defect chalcopyrite zinc thiogallate (I$\bar{4}$, No. 82)
functional: PBEsol
volume per atom: 20.4 A^3/atom